compound & case & method & remark & result \\
\hline
gas-phase reaction BiH2(SH) → BiH2 + SH & - & a collision-limit estimate on PBE0-D3(BJ) & not checked against measurements & log10(k∞,max/s⁻¹) at 200 °C -8.3; log10(k∞,max/s⁻¹) at 300 °C -3.9; log10(k∞,max/s⁻¹) at 400 °C -0.9 \\
β-Si3N4(0001) with 6.0 OH and 6.0 NH per nm² & reaction N-H* + HfI4 → N-HfI3* + HI, 1.50 nm² cell, gas at 10 Pa & transition-state theory on HSE06-D3(BJ)//r2SCAN+rVV10 & r2SCAN+rVV10 missed its lab check on sticking probabilities; includes a surface proton's move; other bonds change too; the saddle may be that of another motion; the slab has a lower form; with estimated vibrations & common logarithm of the net per-site reaction rate in s⁻¹ at 150 °C, competition from other reactions ignored -15.1; common logarithm of the net per-site reaction rate in s⁻¹ at 250 °C, competition from other reactions ignored -9.7; common logarithm of the net per-site reaction rate in s⁻¹ at 350 °C, competition from other reactions ignored -6.0; common logarithm of the net per-site reaction rate in s⁻¹ at 450 °C, competition from other reactions ignored -4.6 \\